- orthorhombic Sc2AgIn3 (Pmm2): r²SCAN ρ × λ (worst axis) 22.5 ×10⁻¹⁶ Ω m²
- Li2MgCdBi2 (P-4m2): r2SCAN+rVV10 energy separation ΔE to the next valence band 0.00 eV